Crystal	Space group	System	Method	Remark	Result
pristine copper (111) substrate	-	surface Cu atom (bonded to 9 Cu, and to F of the adsorbate; 0.1 Å above the adsorbate-free surface's top heavy atom) beside intact adsorbed AlMe2F, at a coverage of 1.14/nm²	PBEsol ΔSCF on r²SCAN+rVV10 geometries	its lab check passed, but had no case like this	Cu 2p3/2 binding energy (referenced to the Fermi level, calibrated to one measured line) 932.47 eV; Cu 2p3/2 binding energy shift relative to the substrate peak -0.34 eV
paired Sc_Ga substituents at the 180° DW on (213̄0) in wz-GaN	-	kinked IDB*, kink spacing 2½ cells, migrating by kink motion, charge state 0, defect at fractional coordinates (0.333, 0.667, 0) and (-0.333, 0.333, -0.5) of the nonpolar parent cell, one defect per 87 Å² of wall	HSE06 on r²SCAN+rVV10 geometries	not checked against measurements	E_bind (defect–wall, positive when attractive) 0.206 eV; magnitude of ΔE between the domains on either side of the wall 0.000 eV
the Σ53 (950)[001] symmetric tilt grain boundary in bcc Ta	-	-	r2SCAN	may depend on the cell's size	radius of the largest interstitial hole, to the nearest nucleus 2.08 Å
Cd at the Σ7 (321)[-111] symmetric tilt grain boundary in fcc Al	-	one solute atom per 1.19 nm²	RPBE	only its sign in r2SCAN was checked against measurements	Rice-Wang change in work of separation per solute atom, solute left in its as-cleaved position (negative if embrittling) -0.22 eV
germanium	Fd3̄m, no. 227	(100) biaxial tension, equal in-plane strains, zero out-of-plane normal stress	RPBE	not checked against measurements	theoretical strength σth under biaxial loading (first maximum of true stress vs. strain) 8.32 GPa; biaxial ε_eng at σ_peak 17 %
monoclinic gallia	-	Oᵢ defect, charge -1, spin 1/2, about Ci symmetry, nucleus: Ga with 6 O at 1.93 to 2.15 Å, 2.53 Å from the atom with the most spin, mean of 2 alike	DD-PBE0 on HSE06 geometries	this charge is never the stable one; the isotropic part lacks core polarization	⁶⁹Ga isotropic hyperfine coupling -33.2 MHz; dipolar hyperfine coupling T(⁶⁹Ga) (A∥ = A_iso + 2T) -0.93 MHz
amorphous quaternary In-Ga-Zn-O oxide, In:Ga:Zn = 5:1:6 by atom count	-	-	r2SCAN	a learned potential made the glass	share of linked metal-oxygen polyhedra that share a corner 80 %; share of linked metal-oxygen polyhedra that share an edge 20 %; share of linked metal-oxygen polyhedra that share a face 1 %
amorphous WO₃ with an OH density of 4.1 nm⁻², as a model of native W oxide	-	reaction EtOH → OEt* + H* (by O-H scission; EtOH = ethanol), supercell area 1.46 nm², p_gas = 10 Pa	transition-state theory on r²SCAN+rVV10	this method missed its lab check on sticking probabilities; one patch of a glass that a learned potential made; the product can fall back, so it assumes a further step that takes 1 s; with estimated vibrations	log10 of the site-normalized net reaction rate in s⁻¹ at 150 °C, with competing channels neglected -5.3; log10 of the site-normalized net reaction rate in s⁻¹ at 250 °C, with competing channels neglected -6.8; log10 of the site-normalized net reaction rate in s⁻¹ at 350 °C, with competing channels neglected -7.9; log10 of the site-normalized net reaction rate in s⁻¹ at 450 °C, with competing channels neglected -8.6